- non-crystalline Ga2O3, Ga atom (bonded to 4 O; 2.48 Å from the defect) at interstitial H (charge +1; as a hydroxyl; nearest metals Ga at 2.5 Å, Ga at 2.6 Å, Ga at 2.9 Å, Ga at 3.0 Å and Ga at 3.3 Å): HSE06 on r2SCAN geometries (remark: such values missed their lab check; a learned potential made the glass) quadrupole coupling C_Q of ⁷¹Ga 22.3 MHz
- amorphous InGaZnO4 with a low mass density of 5.24 g cm⁻³, Ga atom (bonded to 4 O at 1.83 to 1.87 Å), pristine, quenched model 2: HSE06 on r2SCAN geometries (remark: such values missed their lab check; a learned potential made the glass) quadrupole coupling C_Q of ⁷¹Ga 12.5 MHz
- amorphous multicomponent oxide with In, Ga and Zn cations in a mole ratio of 1:3:2, Ga atom (bonded to 4 O at 1.82 to 1.92 Å), pristine, quenched model 1: r2SCAN with semicore states (remark: such values missed their lab check; a learned potential made the glass) quadrupole coupling C_Q of ⁷¹Ga -16.7 MHz
- amorphous In-Ga-Zn oxide (In:Ga:Zn = 3:1:1), Ga atom (bonded to 5 O; 3.91 Å from the defect) at an O vacancy holding one H (charge +1; as H on metal; the missing O was bonded to 2 In and 1 Zn; nearest metals In at 1.8 Å, Zn at 1.9 Å, In at 2.1 Å, In at 3.3 Å and Zn at 3.4 Å): r2SCAN (remark: such values missed their lab check; a learned potential made the glass; includes a lasting rearrangement of the glass) quadrupole coupling C_Q of ⁷¹Ga 17.9 MHz, field-gradient asymmetry η 0.59
- amorphous multicomponent oxide with In, Ga and Zn cations in a mole ratio of 1:4:1, Ga atom (bonded to 4 O and 1 H; to 4 O without the defect; 2.19 Å from the defect) at interstitial H (charge -1; as H on metal; nearest metals Ga at 1.6 Å, Ga at 2.2 Å, Ga at 3.2 Å, Ga at 3.3 Å and In at 3.4 Å): LAK on r2SCAN geometries (remark: such values missed their lab check; a learned potential made the glass; usually not the lowest form at this charge; includes a lasting rearrangement of the glass) quadrupole coupling C_Q of ⁷¹Ga -21.6 MHz
- amorphous multicomponent oxide with In, Ga and Zn cations in a mole ratio of 3:1:2, Ga atom (bonded to 4 O; 2.88 Å from the defect) at an O vacancy holding two H (charge 0; as two H on metals; the missing O was bonded to 2 In and 1 Ga; nearest metals Ga at 1.8 Å, In at 2.1 Å, In at 2.4 Å, Ga at 3.4 Å and Zn at 3.5 Å): LAK on r2SCAN geometries (remark: such values missed their lab check; a learned potential made the glass) quadrupole coupling C_Q of ⁷¹Ga 12.8 MHz
- amorphous indium gallium oxide with an atomic In:Ga ratio of 2:1, Ga atom (bonded to 5 O; 3.44 Å from the defect) at interstitial H (charge +1; as a hydroxyl; nearest metals Ga at 2.5 Å, Ga at 2.6 Å, In at 2.7 Å, In at 2.8 Å and In at 2.9 Å): r2SCAN (remark: such values missed their lab check; a learned potential made the glass) quadrupole coupling C_Q of ⁷¹Ga -19.4 MHz, field-gradient asymmetry η 0.80
- amorphous multicomponent oxide with In, Ga and Zn cations in a mole ratio of 1:1:2, Ga atom (bonded to 4 O; 3.85 Å from the defect) at an O vacancy holding one H (charge -1; as H on metal; the missing O was bonded to 2 In and 2 Zn; nearest metals In at 1.7 Å, Zn at 1.9 Å, Zn at 2.0 Å, Zn at 2.6 Å and Zn at 3.3 Å): HSE06 on r2SCAN geometries (remark: such values missed their lab check; a learned potential made the glass; it may ionize in a larger cell; metals trap two of the electrons, and in HSE06 such forms are almost never as stable as charge +1; includes a lasting rearrangement of the glass) quadrupole coupling C_Q of ⁷¹Ga 22.8 MHz
- amorphous multicomponent oxide with In, Ga and Zn cations in a mole ratio of 3:2:1, Ga atom (bonded to 4 O; 3.25 Å from the defect) at an O vacancy holding one H (charge -1; as H on metal; the missing O was bonded to 2 In and 1 Zn; nearest metals In at 2.0 Å, Zn at 2.3 Å, In at 2.5 Å, Ga at 2.8 Å and Ga at 3.4 Å): HSE06 on r2SCAN geometries (remark: such values missed their lab check; a learned potential made the glass; it may ionize in a larger cell; metals trap two of the electrons, and in HSE06 such forms are almost never as stable as charge +1) quadrupole coupling C_Q of ⁷¹Ga -11.4 MHz
- amorphous multicomponent oxide with In, Ga and Zn cations in a mole ratio of 1:3:6, Ga atom (bonded to 4 O at 1.83 to 1.92 Å) (the higher in coupling of 2 such), pristine, quenched model 1: LAK on r2SCAN geometries (remark: such values missed their lab check; a learned potential made the glass) quadrupole coupling C_Q of ⁷¹Ga 20.9 MHz
- amorphous gallium zinc oxide with an atomic Ga:Zn ratio of 5:1, Ga atom (bonded to 4 O at 1.77 to 1.88 Å) (the lower in coupling of 2 such), pristine, quenched model 2: LAK on r2SCAN geometries (remark: such values missed their lab check; a learned potential made the glass; the sign means little, as η is near 1) quadrupole coupling C_Q of ⁷¹Ga -24.7 MHz
- amorphous multicomponent oxide with In, Ga and Zn cations in a mole ratio of 1:2:1, Ga atom (bonded to 4 O; 3.03 Å from the defect) at interstitial H (charge -1; as H on metal; nearest metals Zn at 1.8 Å, In at 1.9 Å, Zn at 2.8 Å, Ga at 3.0 Å and Zn at 3.2 Å): HSE06 on r2SCAN geometries (remark: such values missed their lab check; a learned potential made the glass; usually not the lowest form at this charge; includes a lasting rearrangement of the glass) quadrupole coupling C_Q of ⁷¹Ga 39.1 MHz